Calculated properties

LaNaO6RuTa (F-43m) by PBE → net magnetization 0.1 Bohr magnetons per atom
Al5InN6 (P31m) by r2SCAN+D3(BJ)-ATM → volume 11 A^3/atom